At the PBEsol ΔSCF on r²SCAN+rVV10 geometries level, a B atom (bonded to 4 H and B; 2.5 Å above the adsorbate-free surface's top heavy atom) of intact adsorbed B2H6 on fluorinated monoclinic HfO2(001), with 7.6 bridging F per nm² (coverage 0.95 per nm²) (remark: its lab check passed, but had no case like this; one of several forms of this termination; the surface is metastable, as it has a lower form; at best metastable, as a reacted form is lower) shows a B 1s core-level binding energy (CLBE, from the surface's pre-adsorption vacuum level, aligned to one measured peak) of 196.19 eV. At the PBEsol ΔSCF on r²SCAN+rVV10 geometries level, a B atom (in BHO; bonded to O, and to 2 O of the surface) of the adsorbed product of the step O-H* + O-B(OH)2* → (O)2B(OH)* + H2O (earlier: BCl3 binds at O-H and loses Cl as HCl, then H2O replaces the grafted group's Cl with OH, releasing HCl (twice)) on a-SiO2 with OH coverage of 4.1 nm⁻² (coverage 0.69 per nm²) (remark: its lab check passed, but had no case like this; one small patch, and a learned potential made the glass; the surface is metastable, as it has a lower form; the product may have lower forms) shows a B 1s core-level binding energy (CLBE, from the surface's pre-adsorption vacuum level, aligned to one measured peak) of 199.10 eV.